Computed values

- InPt6Zr (P4/mmm, tetragonal): r2SCAN meta-GGA small-sphere absorption in water over the 400–700 nm range 9.2 μm²/μm³, small-sphere absorption in water over the 700–1350 nm range 2.8 μm²/μm³
- C15 LaMg2 (Fd-3m, cubic): r2SCAN meta-GGA real part of the dielectric function at 633 nm -14, imaginary permittivity ε″ at 633 nm 18